GGA-PBE predicts that Ga3AsSb2 (11-20) [P3m1] (film 6.4 angstroms in thickness) has a conduction band minimum below the vacuum level of 4.52 eV. rSCAN gives α-RbC2N3 (010) (film 9.8 angstroms in thickness) a conduction band minimum below the vacuum level of 1.63 eV. GGA-PBE gives Li4NF (001) [I41/a] (film 4.9 angstroms in thickness) a conduction band minimum below the vacuum level of 1.71 eV. GGA-PBEsol gives ordered GeS0.5Te0.5 (010) [Cm] (film 12.1 angstroms in thickness) a conduction band minimum below the vacuum level of 4.14 eV.